Task: estimate the PBEsol on HSE06 geometries result for an Au–Bi defect pair (Au_Si–Bi_Si) in diamond cubic silicon in Fd-3m (charge -1, spin 1/2, about C1 symmetry, nucleus: Si with 3 Si at 2.32 to 2.36 Å and 1 Au at 2.38 Å, with the most spin).
Answer: atomic spin population (Voronoi partitioning) 0.149 electrons

Q: What does HSE06 give for a Ca–Mn defect pair (Ca_Ga–Mn_Ga) in wurtzite gallium nitride (charge 0, spin 3/2, about Cs symmetry, nucleus: Ga with 4 N at 1.93 to 1.95 Å, 3.23 Å from the atom with the most spin, mean of 2 alike)?
A: The atomic spin population (Voronoi partitioning) is 0.013 electrons, the Ns↑ − Ns↓ in the atom's PAW sphere is 0.003 electrons, the p contribution to the site's PAW-sphere spin magnetisation is 0.007 electrons and the atomic d spin population ρd (PAW sphere) is 0.003 electrons.

Q: What does HSE06 give for substitutional Hg on the Si site (Hg_Si) in 4H-silicon carbide (4H polytype, charge -1, spin 1/2, on the hexagonal site of Si, about C1 symmetry, nucleus: Si with 4 C at 1.85 to 1.89 Å, 1.85 Å from the atom with the most spin)?
A: The atomic spin population (Voronoi partitioning) is 0.010 electrons, the Ns↑ − Ns↓ in the atom's PAW sphere is -0.003 electrons, the p contribution to the site's PAW-sphere spin magnetisation is -0.004 electrons and the atomic d spin population ρd (PAW sphere) is 0.011 electrons.

Task: estimate the HSE06 result for an Y–Y defect pair (Y_Al–Y_Al) in wurtzite aluminum nitride in P63mc (charge -1, spin 1/2, about Cs symmetry, nucleus: Y with 5 N at 2.15 to 3.03 Å, part of the defect and with the most spin, mean of 2 alike).
Answer: atomic spin population (Voronoi partitioning) 0.238 electrons, Ns↑ − Ns↓ in the atom's PAW sphere 0.011 electrons, p contribution to the site's PAW-sphere spin magnetisation 0.076 electrons, atomic d spin population ρd (PAW sphere) 0.139 electrons and atomic f spin population ρf (PAW sphere) 0.011 electrons

Q: What does PBEsol on HSE06 geometries give for an Al–Y defect pair (Al_La–Y_La) in A-lanthanum oxide (charge +1, spin 1/2, about C1 symmetry, nucleus: La with 7 O at 2.33 to 3.17 Å, 3.17 Å from the atom with the most spin) (remark: a lower, rearranged state exists)?
A: The atomic spin population (Voronoi partitioning) is 0.000 electrons.

Task: estimate the r²SCAN on HSE06 geometries result for an Y–Y defect pair (Y_Hf–Y_Zr) in ordered Hf0.5Zr0.5O2 in Pc (polar orthorhombic phase, Hf and Zr in alternate (001) planes, charge -1, spin 1/2, about C1 symmetry, nucleus: Y with 8 O at 2.15 to 2.98 Å, part of the defect, 2.38 Å from the atom with the most spin) (remark: this charge is never the stable one).
Answer: atomic spin population (Voronoi partitioning) -0.002 electrons

Task: estimate the DD-PBE0 on HSE06 geometries result for a F–Si defect pair (F_O–Si_Hf) in hafnon (hafnium silicate) (charge +2, spin 1/2, about C1 symmetry, nucleus: Si with 4 O at 1.57 to 1.67 Å, 1.67 Å from the atom with the most spin).
Answer: atomic spin population (Voronoi partitioning) -0.014 electrons

Q: What does PBEsol on HSE06 geometries give for substitutional Ir on the Ga site (Ir_Ga) in zinc-blende gallium arsenide (charge +1, spin 1/2, about C3v symmetry, nucleus: Ga with 4 As at 2.45 to 2.46 Å, 8.07 Å from the atom with the most spin, mean of 3 alike) (remark: sensitive to the k-mesh)?
A: The atomic spin population (Voronoi partitioning) is 0.006 electrons.

Task: estimate the HSE06 result for a Nb–Sc defect pair (Nb_Hf–Sc_Hf) in baddeleyite-type hafnium oxide (charge +1, spin 1/2, about C1 symmetry, nucleus: Sc with 7 O at 2.12 to 2.28 Å, part of the defect, 2.19 Å from the atom with the most spin).
Answer: atomic spin population (Voronoi partitioning) -0.007 electrons, Ns↑ − Ns↓ in the atom's PAW sphere -0.001 electrons, p contribution to the site's PAW-sphere spin magnetisation -0.002 electrons and atomic d spin population ρd (PAW sphere) -0.008 electrons

Q: What does r²SCAN on HSE06 geometries give for a Ge–Mg defect pair (Ge_C–Mg_C) in diamond (carbon) (charge -1, spin 1/2, about Cs symmetry, nucleus: C with 3 C at 1.45 to 1.53 Å and 1 Mg at 1.84 Å, 2.25 Å from the atom with the most spin)?
A: The atomic spin population (Voronoi partitioning) is 0.307 electrons.

Q: What does HSE06 give for Ag on Si's site in β-Si3N4 in P63/m (charge -2, spin 1/2, about Cs symmetry, nucleus: Ag with 4 N at 2.04 to 2.09 Å, part of the defect and with the most spin)?
A: The atomic spin population (Voronoi partitioning) is 0.422 electrons, the Ns↑ − Ns↓ in the atom's PAW sphere is -0.003 electrons, the p contribution to the site's PAW-sphere spin magnetisation is 0.012 electrons, the atomic d spin population ρd (PAW sphere) is 0.379 electrons and the atomic f spin population ρf (PAW sphere) is 0.001 electrons.

Q: What does r²SCAN on HSE06 geometries give for a S–Cu defect pair (S_O–Cu_i) in alpha-quartz silica (charge 0, spin 1/2, about C1 symmetry, nucleus: Si with 3 O at 1.63 to 1.66 Å, 1 Cu at 2.26 Å and 1 S at 2.42 Å, 2.26 Å from the atom with the most spin) (remark: this charge is never the stable one)?
A: The atomic spin population (Voronoi partitioning) is 0.178 electrons.

Q: What does DD-PBE0 on HSE06 geometries give for Ca on Al's site next to Si on Al's site in α-Al2O3 in R-3c (charge -1, spin 1/2, about C1 symmetry, nucleus: Si with 3 O at 1.67 to 1.75 Å, part of the defect and with the most spin) (remark: this charge is never the stable one)?
A: The atomic spin population (Voronoi partitioning) is 0.518 electrons.

Task: estimate the DD-PBE0 on HSE06 geometries result for a Fe interstitial defect (Fe_i) in diamond-cubic germanium in Fd-3m (at the measured lattice, charge +1, spin 3/2, about C3v symmetry, nucleus: Ge with 4 Ge at 2.44 to 2.45 Å, 4.75 Å from the atom with the most spin, mean of 3 alike).
Answer: atomic spin population (Voronoi partitioning) 0.008 electrons

Task: estimate the r²SCAN on HSE06 geometries result for vanadium (V, which isn't a vacancy) on Si's site in zinc-blende SiGe in F-43m (an ordered alloy, charge -1, spin 1, about Td symmetry, nucleus: Ge with 4 Si at 2.39 to 2.40 Å, 6.06 Å from the atom with the most spin, mean of 12 alike).
Answer: atomic spin population (Voronoi partitioning) -0.004 electrons

Q: What does r²SCAN on HSE06 geometries give for substitutional Sc on the Si site (Sc_Si) in sinoite (disilicon dinitride oxide) (charge +1, spin 1, about C1 symmetry, nucleus: Si with 1 O at 1.61 Å and 3 N at 1.71 to 1.76 Å, 1.76 Å from the atom with the most spin)?
A: The atomic spin population (Voronoi partitioning) is -0.003 electrons.

Task: estimate the r²SCAN on HSE06 geometries result for a B–Sc defect pair (B_Mg–Sc_Mg) in B1 magnesium oxide (charge +1, spin 1/2, about Cs symmetry, nucleus: Sc with 6 O at 2.04 to 2.19 Å, part of the defect, 3.45 Å from the atom with the most spin).
Answer: atomic spin population (Voronoi partitioning) -0.002 electrons

Q: What does PBEsol on HSE06 geometries give for Ca on Y's site next to Si on Y's site in cubic Y2O3 in Ia-3 (charge -1, spin 1/2, on the Y site with 6 O at a mean 2.28 Å and the Y site with 6 O at a mean 2.28 Å, about C1 symmetry, nucleus: Y with 6 O at 2.22 to 2.68 Å, 3.89 Å from the atom with the most spin) (remark: this charge is never the stable one)?
A: The atomic spin population (Voronoi partitioning) is 0.186 electrons.

Q: What does HSE06 give for Co on Ti's site in anatase TiO2 in I41/amd (charge +1, spin 1, about Cs symmetry, nucleus: Ti with 6 O at 1.93 to 1.97 Å, 3.72 Å from the atom with the most spin) (remark: a lower, rearranged state exists)?
A: The atomic spin population (Voronoi partitioning) is 0.003 electrons, the p contribution to the site's PAW-sphere spin magnetisation is 0.001 electrons and the atomic d spin population ρd (PAW sphere) is 0.002 electrons.

Q: What does r²SCAN on HSE06 geometries give for La on Zr's site next to N on O's site in ZrSiO4 in I41/amd (charge +1, spin 1/2, about C1 symmetry, nucleus: La with 7 O at 2.29 to 2.47 Å and 1 N at 2.64 Å, part of the defect, 2.64 Å from the atom with the most spin) (remark: a lower, rearranged state exists)?
A: The atomic spin population (Voronoi partitioning) is 0.016 electrons.

Q: What does HSE06 give for substitutional Pd on the In site (Pd_In) in bixbyite indium oxide in Ia-3 (charge 0, spin 1/2, on the In site with 6 O at a mean 2.18 Å, about Ci symmetry, nucleus: Pd with 6 O at 2.06 to 2.27 Å, part of the defect and with the most spin)?
A: The atomic spin population (Voronoi partitioning) is 0.644 electrons, the Ns↑ − Ns↓ in the atom's PAW sphere is 0.002 electrons, the p contribution to the site's PAW-sphere spin magnetisation is -0.003 electrons and the atomic d spin population ρd (PAW sphere) is 0.640 electrons.

Task: estimate the HSE06 result for a Cl–Mg defect pair (Cl_O–Mg_Zr) in monoclinic zirconia in P21/c (charge -2, spin 1/2, on the O site with 3 Zr at a mean 2.09 Å, about C1 symmetry, nucleus: Zr with 6 O at 2.12 to 2.29 Å and 1 Cl at 2.48 Å, with the most spin).
Answer: atomic spin population (Voronoi partitioning) 0.365 electrons, Ns↑ − Ns↓ in the atom's PAW sphere 0.025 electrons and atomic d spin population ρd (PAW sphere) 0.270 electrons

Q: What does PBEsol on HSE06 geometries give for substitutional Ti on the Ga site (Ti_Ga) in zinc-blende gallium phosphide in F-43m (charge 0, spin 1/2, about D2 symmetry, nucleus: Ga with 4 P at 2.36 Å, 3.87 Å from the atom with the most spin, mean of 4 alike) (remark: another electronic state than HSE06's)?
A: The atomic spin population (Voronoi partitioning) is 0.000 electrons.